Computed values

amorphous In-Zn oxide (In:Zn = 1:1), Zn atom (bonded to 4 O at 1.91 to 2.10 Å), defect-free, quenched sample 7 by LAK on r²SCAN geometries (remark: such values missed their lab check; a learned potential made the glass) -> C_Q (e²qQ/h) of ⁶⁷Zn 25.3 MHz
amorphous indium zinc oxide with an atomic In:Zn ratio of 1:3, Zn atom (neighbours O at 1.92, 1.93, 1.98 and 2.08 Å; nearest metal In at 2.90 Å; 2.21 Å from the defect) at an O vacancy (charge +2; the missing O was bonded to 1 In and 2 Zn; nearest metals Zn at 2.2 Å, In at 2.2 Å, Zn at 2.2 Å, Zn at 2.5 Å and Zn at 2.8 Å) by r²SCAN (remark: such values missed their lab check; a learned potential made the glass) -> C_Q (e²qQ/h) of ⁶⁷Zn 24.7 MHz, EFG asymmetry parameter η 0.34
non-crystalline In–Ga–Zn oxide with [In]:[Ga]:[Zn] = 1:3:6, Zn atom (bonded to 4 O; 2.65 Å from the defect) at interstitial H (charge +1; as a hydroxyl; nearest metals Zn at 2.3 Å, Zn at 2.4 Å, Ga at 2.5 Å, Zn at 2.6 Å and Ga at 2.7 Å) by LAK on r²SCAN geometries (remark: such values missed their lab check; a learned potential made the glass) -> C_Q (e²qQ/h) of ⁶⁷Zn 28.7 MHz
amorphous gallium zinc oxide with an atomic Ga:Zn ratio of 5:1, Zn atom (bonded to 5 O; 3.69 Å from the defect) at interstitial H (charge -1; as H on metal; nearest metals Zn at 1.6 Å, Ga at 1.7 Å, Ga at 3.0 Å, Ga at 3.1 Å and Ga at 3.6 Å) by r²SCAN (remark: such values missed their lab check; a learned potential made the glass; usually not the lowest form at this charge) -> C_Q (e²qQ/h) of ⁶⁷Zn 18.0 MHz, EFG asymmetry parameter η 0.58
non-crystalline In–Ga–Zn oxide with [In]:[Ga]:[Zn] = 5:1:6, Zn atom (bonded to 3 O and 1 H; to 4 O without the defect; 1.65 Å from the defect) at an O vacancy holding one H (charge -1; as H on metal; the missing O was bonded to 1 In and 2 Zn; nearest metals Zn at 1.9 Å, Zn at 2.0 Å, In at 2.4 Å, In at 2.7 Å and Zn at 2.8 Å) by HSE06 on r²SCAN geometries (remark: such values missed their lab check; a learned potential made the glass; metals trap two of the electrons, and in HSE06 such forms are almost never as stable as charge +1) -> C_Q (e²qQ/h) of ⁶⁷Zn -11.5 MHz
amorphous indium zinc oxide with an atomic In:Zn ratio of 1:5, Zn atom (bonded to 4 O; 3.60 Å from the defect) at an O vacancy holding one H (charge -1; as H on metal; the missing O was bonded to 2 In and 1 Zn; nearest metals In at 1.7 Å, Zn at 1.8 Å, In at 2.6 Å, Zn at 2.8 Å and In at 3.0 Å) by LAK on r²SCAN geometries (remark: such values missed their lab check; a learned potential made the glass; it may ionize in a larger cell; metals trap two of the electrons, and in HSE06 such forms are almost never as stable as charge +1) -> C_Q (e²qQ/h) of ⁶⁷Zn 17.3 MHz
amorphous indium zinc oxide with an atomic In:Zn ratio of 1:2, Zn atom (bonded to 4 O at 1.93 to 1.99 Å), defect-free, quenched sample 6 by r²SCAN with semicore states (remark: such values missed their lab check; a learned potential made the glass) -> C_Q (e²qQ/h) of ⁶⁷Zn 16.3 MHz
amorphous Ga-Zn oxide (Ga:Zn = 1:5), Zn atom (bonded to 5 O; to 4 O without the defect; 2.56 Å from the defect) at an O vacancy holding two H (charge +2; as one H on metal and a hydroxyl; the missing O was bonded to 4 Zn; nearest metals Zn at 1.9 Å, Zn at 2.0 Å, Zn at 2.4 Å, Zn at 2.7 Å and Zn at 3.5 Å) by LAK on r²SCAN geometries (remark: such values missed their lab check; a learned potential made the glass) -> C_Q (e²qQ/h) of ⁶⁷Zn -24.1 MHz
amorphous gallium zinc oxide with an atomic Ga:Zn ratio of 1:2, Zn atom (bonded to 4 O; 3.95 Å from the defect) at interstitial H (charge -1; as a hydroxyl; nearest metals Zn at 2.4 Å, Ga at 2.6 Å, Zn at 2.6 Å, Ga at 2.6 Å and Zn at 3.0 Å) by HSE06 on r²SCAN geometries (remark: such values missed their lab check; a learned potential made the glass; metals trap two of the electrons, and in HSE06 such forms are almost never as stable as charge +1) -> C_Q (e²qQ/h) of ⁶⁷Zn -39.6 MHz
amorphous In-Zn oxide (In:Zn = 2:1), Zn atom (bonded to 4 O; 3.00 Å from the defect) at interstitial H (charge -1; as H on metal; nearest metals In at 1.9 Å, In at 2.0 Å, Zn at 2.5 Å, Zn at 2.8 Å and In at 3.0 Å) by HSE06 on r²SCAN geometries (remark: such values missed their lab check; a learned potential made the glass; usually not the lowest form at this charge) -> C_Q (e²qQ/h) of ⁶⁷Zn 32.8 MHz
non-crystalline In–Ga–Zn oxide with [In]:[Ga]:[Zn] = 2:1:3, Zn atom (bonded to 4 O; 3.33 Å from the defect) at an O vacancy with one H 3.7 Å away (charge +1; as H on metal; the missing O was bonded to 3 In and 2 Zn; the metals nearest to the vacant site are Zn at 2.2 Å, In at 2.2 Å, In at 2.3 Å, In at 2.5 Å and Zn at 2.5 Å) by LAK on r²SCAN geometries (remark: such values missed their lab check; a learned potential made the glass) -> C_Q (e²qQ/h) of ⁶⁷Zn 16.7 MHz
amorphous In-Ga-Zn oxide (In:Ga:Zn = 2:3:1), Zn atom (bonded to 4 O; 3.60 Å from the defect) at an O vacancy (charge 0; the missing O was bonded to 3 In; nearest metals In at 1.8 Å, In at 2.0 Å, In at 2.5 Å, Zn at 3.4 Å and Ga at 3.5 Å) by r²SCAN (remark: such values missed their lab check; a learned potential made the glass) -> C_Q (e²qQ/h) of ⁶⁷Zn 17.3 MHz, EFG asymmetry parameter η 0.54